Simulation summary

α-cristobalite SiO₂(101) surface with 4.9 single silanol groups per nm², band of the O-H stretch of weakly hydrogen-bonded OH bonded to Si (one mode per cell) at the reacting site before the step O-MoCl4* + H2S → O-MoCl3(SH)* + HCl (earlier: MoCl5 binds at O-H and loses Cl as HCl), computational cell 1.6 nm² in area
functional: PBEsol
remark: not checked against measurements
surface-normal component of the infrared intensity per cell: 21 km/mol

AlN(101̄0) with 1 ML OH atop surface Al and 1 ML H atop surface N (one per site), band of the rock of CH3 bonded to Si (mixed with the antisymmetric Si-C stretch of CH3 bonded to Si; the lower in wavenumber of 2 such; 2 modes per cell) at the reacting site after the step O-H* + SiMe3(NMe2) → O-SiMe3* + HNMe2, computational cell 0.9 nm² in area
functional: rev-vdW-DF2
remark: not checked against measurements; the product may have lower forms
surface-normal component of the infrared intensity per cell: 1.1 km/mol

adsorbate-free Ru(0001), band of the C-H stretch of CH3 bonded to N (the 5th highest in wavenumber of 5 such; one mode per cell) at the reacting site after the step Hf(NMe2)4 → Hf(NMe2)3* + NMe2*, computational cell 1.0 nm² in area
functional: r²SCAN+rVV10
remark: not checked against measurements; the product may have lower forms
surface-normal component of the infrared intensity per cell: 0.7 km/mol

β-Si₃N₄(0001) functionalized with NH₂ at 6.0/nm² and NH at 6.0/nm², band of the Si-N stretch of NH2 bonded to Si (2 modes per cell) at the reacting site before the step N-HfCl(NH2)2* + NH3 → N-Hf(NH2)3* + HCl (earlier: HfCl4 binds at N-H and loses Cl as HCl, then NH3 replaces the grafted group's Cl with NH2, releasing HCl (twice)), computational cell 1.5 nm² in area
functional: rev-vdW-DF2
remark: not checked against measurements; less sure, as it couples to atoms that were held
surface-normal component of the infrared intensity per cell: 68 km/mol

hydroxylated α-Al2O3(0001), with 15.3 bridging OH per nm², band of the O-H stretch of OH bonded to two Al (one mode per cell) at the reacting site before the step O-SiMe3* + Al2Me6 → O-Al2Me5* + SiMe4 (earlier: SiMe3(NMe2) binds at O-H and loses NMe2 as HNMe2), 1.4 nm² cell
functional: rev-vdW-DF2
remark: not checked against measurements
surface-normal component of the infrared intensity per cell: 20 km/mol

H–Si(100)(2×1) with one Si–H bond per dimer atom, band of the symmetric C-H stretch of CH3 bonded to Al (2 modes per cell) at the reacting site after the step Si-H* + AlMe3 → Si-AlMe2* + CH4, computational cell 1.2 nm² in area
functional: r²SCAN+rVV10
remark: not checked against measurements; the product may have lower forms
surface-normal component of the infrared intensity per cell: 3.8 km/mol

adsorbate-free Mo(110), band of the rock of CH3 bonded to C (mixed with the wag of CH2 bonded to C and Zn; the 4th highest in wavenumber of 5 such; 2 modes per cell) at the reacting site after the step ZnEt2 → ZnEt* + Et*, computational cell 1.1 nm² in area
functional: rev-vdW-DF2
remark: not checked against measurements; the product may have lower forms
surface-normal component of the infrared intensity per cell: 0.7 km/mol

clean germanium (100) surface with p(2×2) dimer buckling, band of the symmetric C-H stretch of CH3 bonded to C (4 modes per cell) at the reacting site after the step Hf(NEtMe)4 → Hf(NEtMe)3* + NEtMe*, computational cell 1.3 nm² in area
functional: rev-vdW-DF2
remark: not checked against measurements; the product may have lower forms
surface-normal component of the infrared intensity per cell: 16 km/mol